Simulation summary

crystal & space group & theory & remark & result \\
\hline
Nb2Co2GaBi & #122 & r²SCAN & doubtful & hole mass (harmonic mean over directions) 0.805 m_e \\
SnZr2Se3S3 & #1 & TASK & - & hole mass (harmonic mean over directions) 0.729 m_e \\
NaAlSe2 & #160 & r²SCAN & - & hole mass (harmonic mean over directions) 0.578 m_e \\
YLuNb2O8 & #5 & GGA-PBEsol & - & hole mass (harmonic mean over directions) 1.763 m_e; shear modulus (Hill average) 67.86 GPa; Young's modulus (Hill average) 178.2 GPa; highest zone-centre vibration of the computed cell 799.2 cm⁻¹; energy of mixing from YNbO4 and LuNbO4 in the C2/c structure 0.919 meV/atom; Poisson's ratio (Hill average) 0.313 \\
Li4AgAu3O4 & #12 & r²SCAN & - & hole mass (harmonic mean over directions) 0.441 m_e; shear modulus (Hill average) 21.34 GPa; Young's modulus (Hill average) 58.43 GPa; Poisson's ratio (Hill average) 0.369; longitudinal speed of sound in a polycrystal 3.427 km/s \\
CaLi4P2 & R-3m & r²SCAN+SOC & - & hole mass (harmonic mean over directions) 0.441 m_e \\
LiRuAs2O6 & #146 & r²SCAN & not the ground state; doubtful & hole mass (harmonic mean over directions) 3.832 m_e; shear modulus (Hill average) 14.65 GPa; Young's modulus (Hill average) 39.95 GPa; largest spin moment on one atom 1.689 μB; Poisson's ratio (Hill average) 0.363 \\
Sn2AsPS6 & #146 & optB88-vdW & - & hole mass (harmonic mean over directions) 0.861 m_e; shear modulus (Hill average) 6.30 GPa; Young's modulus (Hill average) 17.46 GPa; highest zone-centre vibration of the computed cell 518.0 cm⁻¹; Poisson's ratio (Hill average) 0.386 \\
Cd2ZnS2Te & #119 & GGA-PBEsol & doubtful & hole mass (harmonic mean over directions) 0.509 m_e \\
BeZnSi2P4 & #82 & HSE & - & hole mass (harmonic mean over directions) 0.306 m_e \\
ScAlWO6 & P-31c & r²SCAN & - & hole mass (harmonic mean over directions) 2.053 m_e \\
NaAg3Cl3Br & #123 & AM05 & - & hole mass (harmonic mean over directions) 0.550 m_e; highest zone-centre vibration of the computed cell 201.0 cm⁻¹; energy of mixing from Na4Cl3Br and Ag4Cl3Br in the Pm-3m structure 4.513 meV/atom \\
RbIF6 & R-3 & r²SCAN & doubtful & hole mass (harmonic mean over directions) 6.175 m_e \\
Rb3TaTeSePo2 & #8 & r²SCAN+D3(BJ)-ATM & - & hole mass (harmonic mean over directions) 0.750 m_e; highest zone-centre vibration of the computed cell 282.0 cm⁻¹; energy of mixing from Rb3TaSe2Po2 and Rb3TaTe2Po2 in the Fmm2 structure -2.585 meV/atom \\
Na2Ga2SeTe3 & #5 & GGA-PBEsol & - & hole mass (harmonic mean over directions) 0.380 m_e \\
MgHg2ZnS4 & #160 & r²SCAN+rVV10 & - & hole mass (harmonic mean over directions) 0.308 m_e \\
MgLaCuP2 & #156 & r²SCAN+SOC & - & hole mass (harmonic mean over directions) 0.418 m_e \\
CdGaAsSe & #160 & LMBJ & - & hole mass (harmonic mean over directions) 0.212 m_e \\
CsAg2Cl2I & #11 & HSE & doubtful & hole mass (harmonic mean over directions) 2.288 m_e \\
K3RbAu2P2 & #6 & HSE & doubtful & hole mass (harmonic mean over directions) 1.620 m_e \\
NaAgNb6O16 & #5 & r²SCAN+D3(BJ)-ATM & doubtful & hole mass (harmonic mean over directions) 3.632 m_e \\
CuCdAlS3 & #8 & r²SCAN+D3(BJ)-ATM & doubtful & hole mass (harmonic mean over directions) 0.997 m_e \\
Ga4BAs5 & #119 & MGGAC & - & hole mass (harmonic mean over directions) 0.215 m_e \\
Ag2ZnSiSSe3 & #8 & r²SCAN & doubtful & hole mass (harmonic mean over directions) 0.786 m_e \\